Computed values

We ran r2SCAN meta-GGA on HfCrC in P3m1 and found that its lowest q = 0 optical phonon frequency ν_opt (minus sign if imaginary) is 182.7 cm^-1.
When Si4GeSn3 in Cm is calculated with DFT-LDA, the lowest q = 0 optical phonon frequency ν_opt (minus sign if imaginary) is 60.58 cm^-1.